CuAuMg₆Zn₄ intermetallic (#44) / HSE06 (remark: doubtful: the cell and its end members may not have kept one structure) / energy relative to the composition-weighted average of AuMg₃Zn₂ and CuMg₃Zn₂ in their Amm2 forms 3.728 meV atom⁻¹